Simulation summary

| Formula | Symmetry | System | Theory | Result |
|---|---|---|---|---|
| black dioptase (CuSiO3) | R-3 | (10-11) surface, Cu-terminated, with 2 O beneath, from the bulk band edges | HSE06 | ionization potential (IP) 7.62 eV |
| ZnPtF6 | R-3 | (01-12) surface, terminated by half a plane of F, with 2 F and ZnPt beneath, from the bulk band edges | HSE06 | CBM depth below vacuum 5.98 eV |
| SrSiO3 | P2_12_12_1 | (010) surface, O-terminated, with O beneath, from the bulk band edges | r²SCAN | ionization potential (IP) 8.04 eV |
| ScWO4 | Cmmm | (111) surface, terminated by 2 O, with ScW beneath, from the bulk band edges | r²SCAN+U | CBM depth below vacuum 3.82 eV |
| YAl3N4 | Cm | Mn on Y's site | HSE06 | emission FWHM at 300 K for hole capture in charge state -1 0.60 eV |
| BaHg | Pm-3m | (111) surface, terminated by half a plane of Hg, with Ba beneath | r²SCAN | vacuum work function 2.50 eV |
| Ba2TiSe4 | P21/m | (001) surface, ending in Ba over Se, from the bulk band edges | HSE06 | CBM depth below vacuum 1.95 eV |
| Ti2CrPt | P4/mmm | (001) surface, terminated by half a plane of Pt, with Ti beneath | r²SCAN | local moment on the titanium atoms nearest the surface 0.44 μB; local moment on the chromium atoms nearest the surface 1.33 μB |